Calculated properties

Ta2CoSi2 [C2/m] was studied in r2SCAN meta-GGA, where its DOS within ~0.2 eV of E_F equals 0.436 states/eV per atom.
Hf replacing Ca (Hf(Ca)) (14-fold site) in Ca3Pd2 [R-3] (site fraction 1/18) was studied in SevenNet-0 (machine-learned potential), where its substitution energy equals 0.39 eV.
Within HISS, the (110) surface of NbPdGa [I4mm] (film 6.1 angstroms in thickness) is found to have an electron work function of 4.35 eV.
Ag4AuSnBiSb [I2_12_12_1] was studied in r2SCAN meta-GGA, where its calculated density equals 10.53 g/cm³, its ⟨d_NN⟩ equals 2.982 Å, its lattice parameter along the a axis equals 6.124 Å, its lattice parameter b equals 6.148 Å, its unit-cell parameter c equals 18.05 Å and its average nearest-neighbor distance around Sb (CN = 12) equals 3.108 Å.
Within DFT (PBEsol), the (010) surface of Pb3SnS4 [P2_1/m] (film 10.3 angstroms in thickness) is found to have an electron affinity χ of 3.80 eV.
Within HSE06 hybrid DFT, the (100) surface of Zr4N5 [I4/m] (film 3.6 angstroms in thickness) (remark: doubtful) is found to have an electron work function of 2.02 eV.
Within HISS, Ti replacing Ta (Ti(Ta)) (next to 5 Ru and 3 Ta) in Ta2Ru [P-3m1] (site fraction 1/24) is found to have a DOS within ~0.4 eV of E_F of 0.279 states/eV per atom.
Within r²SCAN50, N replacing O (N(O)) (site 1 of 3) in V2O5 [Fdd2] (with 3.33% nitrogen) is found to have a theoretical largest gap near E_F of 5.829 eV, a theoretical energy separation between the highest filled and lowest empty states of 5.829 eV, a cell spin magnetic moment of 1 μB and a highest spin moment of any atom of 0.717 μB. Measurements on undoped V2O5 (Pmmn) find a band gap of 2.34 eV.
The (100) surface of HgZn4S3Se2 [Imm2] (film 7.9 angstroms in thickness) was studied in MS0, where its electron affinity χ equals 3.99 eV.
In replacing Mg (In(Mg)) (site 1 of 2) in Mg3Pt12Ag [P4/mmm] (site fraction 1/6) was studied in DFT (PBEsol), where its DOS within ~0.4 eV of E_F equals 0.765 states/eV per atom.
Within HSE03, the (11-20) surface of TaMo2C [P6_3/mmc] (film 7.5 angstroms in thickness) (remark: doubtful: it includes the strain energy of another functional's geometry) is found to have a surface energy per unit area of 2.99 J/m2.
Within r2SCAN meta-GGA, Zr replacing Hf (Zr(Hf)) (6-fold site) in Hf5IrGa2 [Fmmm] (site fraction 1/20) is found to have a DOS within ~0.4 eV of E_F of 0.946 states/eV per atom.
Within HSE06 hybrid DFT, Ga2Al2AsSb3 [P-4m2] is found to have a theoretical largest gap near E_F of 1.138 eV and a theoretical energy separation between the highest filled and lowest empty states of 1.138 eV.
The (11-20) surface of AgGaTe2 [R3m] (film 8.9 angstroms in thickness) was studied in HISS+SOC (remark: doubtful: it includes the strain energy of another functional's geometry), where its surface energy per unit area equals 0.10 J/m2.
Within HSE06 hybrid DFT, a film with its surfaces parallel to the (110) planes of CdSnSb2 (approximately 14 Å thick, with Bi on the outermost Sb sites) is found to have an electron affinity χ of 4.08 eV.
Within r²SCAN+rVV10, BaMnFeP2 [I-4m2] (remark: doubtful: it includes the strain energy of another functional's geometry) is found to have a ΔH_f of -0.80 eV/atom.